Crystal & Symmetry & System & Theory & Remark & ZPE-uncorrected E$_{bind}$(B_i–vacancy) with attraction taken as positive [eV] & E$_{b}$(B–vacancy) for interstitial B (positive = bound, incl. r²SCAN ZPE) [eV] \\
\hline
cobalt disilicide & Fm-3m & bound B–vacancy pair, with the vacancy on the Co site,, B at a site neighboring 8 Si & RPBE on rescaled r²SCAN geometries & not checked against measurements; the lowest interstitial has a host atom off its site, which may take a high barrier to reach; in the undisturbed crystal it would dissolve less, bind to vacancies much more strongly and perhaps move faster & 1.40 & 1.40 \\
vanadium carbide & Fm-3m & bound B–vacancy pair, with the vacancy on the V site,, B with 4 C in its coordination shell, host C pushed out of the lattice sites & r²SCAN+rVV10 on rescaled r²SCAN geometries & not checked against measurements; run without spin, though r2SCAN would give the crystal moments; the lone vacancy reconstructs, with host C displaced off the lattice sites & 2.74 & 2.76 \\